Calculated properties

At the r2SCAN+rVV10 level, an isolated slab with 8 metal-atom layers built from bulk P21/c Hf0.5Zr0.5O2 in the (011) orientation (clean (1×2) slab, Hf planes alternating with Zr planes) (remark: not checked against measurements) shows a surface stress along the 5.11 Å cell edge (tensile positive) of -1.52 N/m, a tension-positive surface stress at right angles to the cell's 5.11 Å side of 2.06 N/m and a shear surface stress along the 5.11 Å cell edge (absolute value) of 0.28 N/m.